Computed values

short-circuited Mo(110)/ZrO2(001)/Mo(110) capacitor with a polar Pca2_1 film, 8 cation planes thick, bcc Mo strained to fit the film, abrupt single-domain model, polarization counted from cubic fluorite, with 1/2 H added for each outermost cation at its top interface, polarized away from the top interface; r²SCAN+rVV10 (remark: not checked against measurements); film-center-to-bulk ratio of out-of-plane polarization 96 %
a shorted capacitor of wurtzite Al0.86B0.14N (0001) between W-ended WN(0001) electrodes, 8 cation planes thick, ordered alloy with zigzag chains of the rarer cation, NiAs-type WN strained to fit the film, single domain; r²SCAN+rVV10 (remark: not checked against measurements; the electrode is strained by up to 5.5%; an interface reacted); film-center-to-bulk ratio of out-of-plane polarization 101 %
short-circuited Ru(0001)/Hf0.5Zr0.5O2(111)/Ru(0001) capacitor with a polar Pca2_1 film, 6 cation planes thick, ordered alloy, hcp Ru strained to fit the film, abrupt single-domain model, polarization counted from cubic fluorite, with V in place of all the outermost cations and 1/2 O added for each outermost cation at its top interface, polarized toward the top interface; r²SCAN+rVV10 (remark: not checked against measurements; the film became distorted at an interface); film-center-to-bulk ratio of out-of-plane polarization 130 %
polar Pca2_1 ZrO2(001) slab between the Ti faces of two TiN(111) electrodes shorted together, 8 cation planes thick, rock-salt TiN strained to fit the film, abrupt single-domain model, polarization counted from cubic fluorite, with 1/2 O added and 1/2 H added for each outermost cation at its top interface, polarized away from the top interface; r²SCAN+rVV10 (remark: not checked against measurements; a band edge is near the Fermi level in r2SCAN+rVV10, so carriers may spill into the film); film-center-to-bulk ratio of out-of-plane polarization 87 %
shorted capacitor of polar (Pca21) Hf0.5Zr0.5O2 (001) on Ti-ended TiN(111) and under Pd(111), 8 cation planes thick, ordered alloy, rock-salt TiN and fcc Pd strained to fit the film, abrupt single-domain model, polarization counted from cubic fluorite, polarized away from the top interface; r²SCAN+rVV10 (remark: not checked against measurements; the top electrode is strained by up to 5.4%; the film became distorted at an interface); film-center-to-bulk ratio of out-of-plane polarization 67 %
a shorted capacitor of wurtzite AlN (0001) between Ru(0001) electrodes, 8 cation planes thick, hcp Ru strained to fit the film, abrupt single-domain model, with 1 N added for each outermost cation at its top interface, polarized away from the top interface; r²SCAN+rVV10 (remark: not checked against measurements); film-center-to-bulk ratio of out-of-plane polarization 100 %
ferroelectric orthorhombic (Pca2_1) Hf0.5Zr0.5O2(111) sandwiched between short-circuited Pt(111) electrodes, 6 cation planes thick, ordered alloy, fcc Pt strained to fit the film, abrupt single-domain model, polarization counted from cubic fluorite, with Y in place of all the outermost cations and 1/2 O removed for each outermost cation at its top interface, polarized away from the top interface; r²SCAN+rVV10 (remark: not checked against measurements); film-center-to-bulk ratio of out-of-plane polarization 68 %
a shorted capacitor of wurtzite Zn0.67Mg0.33O (0001) between Hf(0001) electrodes, 8 cation planes thick, ordered alloy with zigzag chains of the rarer cation, hcp Hf strained to fit the film, single domain; r²SCAN+rVV10 (remark: not checked against measurements; an interface reacted; a band edge is near the Fermi level in r2SCAN+rVV10, so carriers may spill into the film); film-center-to-bulk ratio of out-of-plane polarization 100 %